compound  symmetry  functional  HSE06 direct–fundamental gap difference including SOC [eV]  spin–orbit lowering of the HSE06 gap E$_g$ [eV]
Ag2CdSiSeS3  Pc  HSE06 with spin-orbit coupling  0.08  0.01
Ag$_2$HgGeTeSe$_3$  Cm  HSE06 with spin-orbit coupling  0.00  0.07
chalcopyrite AgGaTe$_2$  -  HSE06 with spin-orbit coupling  0.00  0.23
orthorhombic GeSe  -  HSE06 with spin-orbit coupling  0.00  0.03
MgB2O4  C2/c  HSE06 with spin-orbit coupling  0.25  0.00
KCrO$_3$F  P1  HSE06 with spin-orbit coupling  0.01  0.00
KAgGeF$_6$  P312  HSE06 with spin-orbit coupling  0.03  0.12
GeTe  Pnma  HSE06 with spin-orbit coupling  0.18  0.07
Cd3BeS4  I-42m  HSE06 with spin-orbit coupling  0.00  0.03
HgZn$_3$Te$_4$  P$\bar{4}$3m  HSE06 with spin-orbit coupling  0.00  0.31
Al$_4$SbAs$_3$  P$\bar{4}$3m  HSE06 with spin-orbit coupling  0.00  0.15
Ge$_2$Sb$_2$Se$_5$  P$\bar{3}$m1  HSE06 with spin-orbit coupling  0.00  0.08